monoclinic Sr$_{9}$P$_{5}$N (Cm) by PBEsol (remark: doubtful: the cell and its end members may not have kept one structure) -> energy relative to the composition-weighted average of Sr$_{3}$N$_{2}$ and Sr$_{3}$P$_{2}$ in their C2/m forms 42.07 meV/atom